1. AuAgSe4 (space group P2/c): r2SCAN meta-GGA incompressibility 38 GPa
2. HfSiC2 (space group Pmn21): PET-MAD-S 1.6 (machine-learned potential) incompressibility 207 GPa
3. ordered Ga0.25Al0.75As0.25Sb0.75 (space group Amm2): PET-OMAD-S (machine-learned potential) incompressibility 52 GPa
4. V3W2Al (space group P4/mmm): PET-OMat-S (machine-learned potential) incompressibility 191 GPa